When NH2 adsorbed on Ru(0001) precovered with 1,5-cyclooctadiene at 1.3 molecules per nm² (1.59 nm² cell, cod: 1,5-cyclooctadiene) is calculated with rev-vdW-DF2 (remark: this method missed its lab check on clean surfaces), the formation energy (against NH3(g) and H2(g)) is -0.60 eV. When a freestanding (0001)-oriented film of wurtzite GaN (P63mc, 6 cation layers thick) ((2×2) surface cell of 35 Å², F⁻ added to the positive face and H⁺ to the negative face, 1 of each) is calculated with r2SCAN+rVV10 (remark: not checked against measurements; the relaxation didn't fully converge; without spin, though a triplet is lower in r2SCAN+rVV10; includes the effect of the field from its faces' net charge; it may have no barrier to the lower form; only metastable), the excess stress per face along the cell's 6.37 Å edge (positive if tensile) is -2.52 N/m, the excess stress per face perpendicular to the cell's 6.37 Å edge (positive if tensile) is -2.58 N/m and the magnitude of the shear excess stress per face along the cell's 6.37 Å edge is 0.05 N/m. We ran r2SCAN with half a core hole on an O atom (of a hydroxyl; neighbours Ga at 1.88 Å (which has 4 O), Zn at 1.99 Å (4 O); H at 0.989 Å; 0.99 Å from the defect) at interstitial H (charge +1; as a hydroxyl; nearest metals Ga at 2.4 Å, Zn at 2.4 Å, Zn at 2.4 Å, Zn at 2.7 Å and Zn at 2.9 Å) in amorphous gallium zinc oxide with an atomic Ga:Zn ratio of 1:2 (remark: such values missed their lab check; a learned potential made the glass; includes a lasting rearrangement of the glass) and found that its shift of the onset of the O K-edge absorption (relative to the same atom without the defect) is 1.96 eV and its shift of the centroid of the O K-edge absorption (relative to the same atom without the defect) is 1.39 eV. We ran DD-PBE0 on HSE06 geometries on the complex formed by Si replacing Hf and N replacing O (Si_Hf–N_O) in ferroelectric orthorhombic hafnium oxide (charge 0, spin 1/2, on the O site with 3 Hf at a mean 2.10 Å, about C1 symmetry, nucleus: Hf with 6 O at 2.11 to 2.29 Å and 1 N at 2.29 Å, 2.29 Å from the atom with the most spin) (remark: this charge is never the stable one; the electron may be partly the host's own; the isotropic part lacks core polarization) and found that its isotropic ¹⁷⁷Hf hyperfine coupling a is -22.5 MHz and its axial ¹⁷⁷Hf hyperfine coupling b (A∥ = a + 2b) is -0.61 MHz. When the recoil ejection of Ti from the surface of fluorinated anatase TiO2(001), with 4.7 terminal F per nm² (kick along the outward normal to the Ti atom, which has 5 Ti-O bonds to the surface and lies 1.67 Å below the highest atom, 1.28 nm² cell at 0 K, one trajectory after a recoil of 15.93 eV, the departing fragment being the kicked atoms with any ligands that hung on them, less any that have broken away) is calculated with r2SCAN molecular dynamics, the force pulling the departing fragment back (at 88.8 fs) is -0.51 eV/Å, the force pulling the departing fragment back (at 121.8 fs) is -2.02 eV/Å and the force pulling the departing fragment back (at 151.75 fs) is -5.27 eV/Å. We ran LAK on r2SCAN geometries on an O atom (bonded to 2 Ga and 1 Zn; 3.10 Å from the defect) at an O vacancy holding one H (charge +1; as H on metal; the missing O was bonded to 2 Ga and 2 Zn; nearest metals Ga at 2.2 Å, Zn at 2.4 Å, Ga at 2.4 Å, Zn at 2.6 Å and Ga at 3.5 Å) in amorphous Ga-Zn oxide (Ga:Zn = 2:1) (remark: such values missed their lab check; a learned potential made the glass) and found that its quadrupole coupling C_Q of ¹⁷O is 4.55 MHz. We ran DFT-PBEsol on diffusion of Pd along the coincidence interface between Cu(111) and N-terminated TiN(111) (4:3 supercell match, relative rotation 30°, with the strain (-2.4% and -2.4%) applied to TiN) (remark: the same calculation in r2SCAN missed its lab check; an idealized interface) and found that its segregation energy from its most stable site in bulk Cu (negative if bound) is -0.02 eV. We ran r2SCAN+rVV10 on the reaction InCl3(g) → InCl2* + Cl* (dissociative adsorption; the two halves go to neighbouring atoms of two dimers in one row) at whichever two nearby dimer atoms give the lowest path (bare Si and bare Si) on clean silicon (001) surface with a 2×1 reconstruction (in-plane supercell area 2.36 nm²) (remark: this method missed its lab check on barriers; a barrierless path may exist; a higher saddle may lie on the way; a lower path may exist; a state with two lone dangling bonds may have a lower, spin-polarized form; its electronic state is in doubt; other bonds change too; the saddle covers only a later part of the step; the saddle covers only part of the step; the saddle may be that of another motion) and found that its reverse barrier is 0.47 eV. When the complex formed by O replacing P and Mg replacing Ga (O_P–Mg_Ga) in cubic gallium phosphide (charge -1, spin 1/2, about Cs symmetry, nucleus: Ga with 4 P at 2.36 to 2.37 Å, 3.9 Å from the atom with the most spin) is calculated with DD-PBE0 on HSE06 geometries, the net spin on the atom (in its Voronoi cell) is 0.020 electrons. When an In atom (neighbours O at 2.05, 2.08, 2.12, 2.19 and 2.26 Å; nearest metal Zn at 3.04 Å; 2.79 Å from the defect) at an O vacancy (charge +2; the missing O was bonded to 2 In and 1 Ga; nearest metals In at 2.3 Å, Ga at 2.7 Å, In at 2.8 Å, Ga at 3.1 Å and Ga at 3.3 Å) in amorphous In-Ga-Zn oxide (In:Ga:Zn = 1:4:1) is calculated with r2SCAN ΔSCF (remark: not checked against measurements; a learned potential made the glass; without the cell's charged background, about 0.2 eV higher per unit of positive charge), the core-level In 3d binding-energy shift (relative to its element's mean in the defect-free film) is -0.09 eV. When the reaction of [Sb(OH)3] with H4SiO4 in water to give [Sb(H3SiO4)(OH)2] and H2O (ligand, in any protonation state: silicate) is calculated with r2SCAN-D4/SMD//B3LYP-D4 with no outer waters (remark: not checked against measurements, and ωB97M-V/SMD's mean absolute error on binding constants is 9.3 log units), the log10 of the equilibrium constant at 25 °C is 0.1. When monoclinic Hf0.5Zr0.5O2 (P21/c) (Hf16Zr16O64 SQS supercell, one configuration, matched to the polar phase's (011) plane at 0% biaxial strain, own lowest-energy orientation) is calculated with r2SCAN+rVV10, the mean bond length of O is 2.144 Å. When an In atom (bonded to 6 O at 2.14 to 2.43 Å) in amorphous mixed oxide of indium, gallium and zinc in the atomic proportions 2:3:1 (no defects, quench #5) is calculated with r2SCAN with semicore states (remark: such values missed their lab check, which had only other elements; a learned potential made the glass), the quadrupole coupling C_Q of ¹¹⁵In is 229 MHz. We ran r2SCAN+rVV10 on a 6-atom rhodium cluster adsorbed on the α-cristobalite SiO2(101) surface bearing 2.4 trimethylsiloxy and 2.4 OH groups per nm² (remark: this method missed its lab check; reactions weren't searched for, so a lower one may exist) and found that its energy of a form that breaks surface bonds, relative to the lowest intact form is -0.78 eV. We ran DFT-r2SCAN on Co substituting for Cu at the coincidence interface of Al-terminated θ-CuAl2(001) with Ta-terminated WC-type TaN(0001) (one solute atom per 1.08 nm², matched at 3:15 surface cells, rotated by 15°, TaN strained by 0.1% and -3.7%) (remark: not checked against measurements; an idealized interface, with no sites tried inside the TaN; the host has moments that may be an artifact; the conductor would break within itself first; the fracture surfaces are metastable) and found that its free-surface segregation energy from a substitutional site in bulk CuAl2 (negative if bound) (solute on the CuAl2 fracture surface) is -0.24 eV. We ran DFT-r2SCAN on vanadium nitride (Fm-3m) (shear plane (001), shear direction [110], remaining stresses zero) (remark: in r2SCAN the structure is unstable, or nearly so, even before it's strained; run without spin, though a magnetic state lies lower at the highest stress) and found that its strain normal to the plane (at 21% shear strain) is 1.2 %, its strain normal to the plane (at 24.5% shear strain) is 1.5 %, its strain normal to the plane (at 28% shear strain) is 1.9 %, its strain normal to the plane (at 31.5% shear strain) is 2.5 %, its strain normal to the plane (at 35% shear strain) is 3.3 % and its strain normal to the plane (at 38.5% shear strain) is 4.7 %. We ran r2SCAN-D4//ωB97X-D3(BJ) on the gas-phase protolysis Ru(CH3)Cp(CO)2 + HBr → RuCpBr(CO)2 + CH4 (remark: the same calculation in ωB97M-V missed its lab check on transition metals' reaction enthalpies) and found that its reaction enthalpy at 298 K is -120.5 kJ/mol. When the gas-phase reaction SiH2ClF + HF → SiH2F2 + HCl is calculated with ωB97M-V//ωB97X-D3(BJ), the reaction enthalpy at 298 K is -50.1 kJ/mol, the Gibbs energy of reaction at 100 °C and 1 bar is -48.3 kJ/mol, the Gibbs energy of reaction at 200 °C and 1 bar is -47.7 kJ/mol, the Gibbs energy of reaction at 300 °C and 1 bar is -47.0 kJ/mol and the Gibbs energy of reaction at 400 °C and 1 bar is -46.4 kJ/mol. When the reaction Al(CH3)3(g) + H* → Al(CH3)2* + CH4(g) (exchange with a surface group; the molecule's C atom bonds to the surface group's H atom, and the rest of the molecule stays on the surface) at a surface N adatom on H-covered 2×2 InN(0001) with adsorbed N adatoms (in-plane supercell area 1.30 nm²) is calculated with transition-state theory on rev-vdW-DF2//r2SCAN+rVV10 (remark: not checked against measurements), the log10 of the rate of crossing the barrier in s⁻¹ (from the gas at 1 Torr, per free site, 550 °C) is 4.4, the log10 of the rate of crossing the barrier in s⁻¹ (from the gas at 1 Torr, per free site, 700 °C) is 3.9, the log10 of the rate constant of crossing the barrier in s⁻¹ (from an intermediate, 400 °C) is 1.5, the log10 of the rate constant of crossing the barrier in s⁻¹ (from an intermediate, 550 °C) is 3.6 and the log10 of the rate constant of crossing the barrier in s⁻¹ (from an intermediate, 700 °C) is 5.1. When the etch step (*N)HfF3 + HF(g) + H2O(g) → *NH + HfF4(g) + H2O(g) (HF breaking the last Hf-N back bond, with H2O as the proton's relay; once the site has reacted with 2 HF; Hf in place of the reacting Si atom; the site also has a dative bond to *NH2) on β-Si3N4(0001) with NH2 and NH coverages of 6.0 and 6.0 nm⁻² (A_cell = 1.50 nm²) is calculated with rev-vdW-DF2//r2SCAN+rVV10 (remark: not checked against measurements), the co-adsorption energy of both molecules before reaction (negative if bound) is -1.45 eV, the reaction energy (from the separated reactants to the separated products) is 0.33 eV, the reaction energy (from the separated reactants to the adsorbed products, before desorption) is -1.92 eV and the desorption energy of both gaseous products is 2.25 eV. When SnSSe on SnS2 with the Se plane at the interface (Se-Sn-S upward), AbC AbC stacking (stacking written from the bottom layer up, anion sites capitalized, lattice mismatch fully accommodated by strain) is calculated with HSE06 on r2SCAN+rVV10 geometries (remark: not checked against measurements), the calculated band gap is 1.50 eV. We ran rev-vdW-DF2//r2SCAN+rVV10 on the reaction NH3(g) → N(surface) + 3/2 H2(g) on initially bare RuAl(110), after adsorbing 8.0 N per nm² (1.00 nm² cell) (remark: r2SCAN+rVV10 missed its lab check; a rebuilt layer, which a real surface needn't reach; r2SCAN+rVV10's magnetism here may be an artefact) and found that its mean reaction energy (from zero up to this coverage) is 0.38 eV. We ran ωB97M-V//r2SCAN+rVV10 on the reaction Hf* + 4 F* + 4 Htfac(g) → Hf vacancy + Hf(tfac)4(g) + 4 HF(g) (tfac = trifluoroacetylacetonate) at a top Hf atom (originally bonded to 6 F; already out on the surface, 6.3 Å from its lattice site) on fluorinated monoclinic HfO2(-111), with 18.3 F per nm² (in a rebuilt form of the surface, 1.31 nm² cell) (remark: r2SCAN+rVV10 missed its lab check on which materials etch; the surface has many rebuilt forms, and lower ones may exist; the surface is metastable, as it has a lower form) and found that its overall reaction energy per atom removed is 1.84 eV. We ran DFT-HSE06 on the nitrogen vacancy with added hydrogen near the interface between Si3N4 and (001) silicon (3.7 Å deep in a-Si3N4, measured from interface 1) (remark: one site in one model; a metastable level; the passivant doesn't stay bonded at the defect; its depth differs with its charge; this method missed its lab check) and found that its transition level above valence band of Si (+2/+1) is 0.33 eV. We ran DFT-r2SCAN on niobium trialuminide (I4/mmm) (D0₂₂, shear (001)/[110], all other stress components relaxed) (remark: not checked against measurements; approximate; only a few wavevectors were tested) and found that its true stress at the first instability (by a soft phonon) is 18.2 GPa and its engineering shear strain at the first instability is 20.5 %. We ran r2SCAN on r2SCAN+rVV10 geometries on reacted acetic acid (split into C2H3O2 (on Al) and H (on O)) on AlN(0001) with 0.75 ML OH and 0.25 ML H2O together capping every top Al atom (coverage = 1.00/nm2) (remark: the slab has an unscreened polarization field; the surface is metastable, as it has a lower form; other products may be lower) and found that its shift of the vacuum level by the adsorbate (relative to the adsorbate-free surface) is 0.24 eV. When the complex formed by a vacancy on the O sublattice and Nb replacing Zr (V_O–Nb_Zr) in m-zirconia (charge -1, spin 1, on the O site with 4 Zr at a mean 2.21 Å, about C1 symmetry, nucleus: Zr with 6 O at 2.01 to 2.32 Å, 3.3 Å from the atom with the most spin) is calculated with r2SCAN on HSE06 geometries (remark: hardly checked against measurements for such a metal; the isotropic part lacks core polarization; in a test radical the isotropic part was over 25% off the all-electron value), the axial ⁹¹Zr hyperfine coupling b (A∥ = a + 2b) is 1.28 MHz. We ran rev-vdW-DF2 on the dissociation of adsorbed HI into adsorbed H and I on Mo(110) with 3.6 preadsorbed PF3 per nm² (slab cell with a surface area of 1.12 nm²) (remark: the saddle is mainly another motion than the bond's breaking) and found that its I-H distance in the transition state (breaking bond) is 1.71 Å, its magnitude of the transition state's imaginary frequency (rigid slab) is 134 cm-1, its net Bader charge on the adsorbate in the transition state is 0.05 e and its zero-point correction to the forward barrier is -0.03 eV. When the reaction Hf* + F* + SiCl4(g) → HfCl* + SiFCl3(g) at a top Hf atom (originally bonded to 6 F) on HfF4(-111) (1.78 nm² cell) is calculated with rev-vdW-DF2//r2SCAN+rVV10 (remark: not checked against measurements), the reaction energy of the ligand's uptake is -0.24 eV. When (Ca, Sn) co-doped layered hexagonal GaN with 4.17% Ca and 4.17% Sn on the cation sites, layers held flat (zero pressure, one Ga44Ca2Sn2N48 SQS) is calculated with DFT-PBEsol (remark: the same calculation in HSE06 missed its lab check), the calculated band gap (counting any defect levels) is 1.16 eV. When a free-standing (-111) slab of monoclinic (P21/c) HfO2 with 6 cation layers (2 H2O on each face, 2 Gd_Hf + 1 V_O per 44 Å² cell, dopants in the surface cation layer) is calculated with PBEsol on r2SCAN+rVV10 geometries (remark: the same calculation in r2SCAN+rVV10 missed its lab check), the segregation energy from the film's middle (negative if favorable) is -0.931 eV per Gd. When an Ir atom dissolved interstitially in amorphous ZrO2 (q = +3, EF = Eg/2 above the VBM, average of the lowest-energy sites of all cells) is calculated with DFT-r2SCAN (remark: not checked against measurements; a learned potential made the glass), the solution energy (against bulk Ir) is 2.51 eV and the solution energy (against a free Ir atom) is -4.60 eV.